a-InGaZnO4 obtained at a quenching rate of 270 K ps⁻¹, Zn atom (bonded to 4 O at 1.92 to 2.03 Å), no defects, quench #7; HSE06 on r²SCAN geometries (remark: such values missed their lab check; a learned potential made the glass); ⁶⁷Zn NQCC (C_Q): -24.9 MHz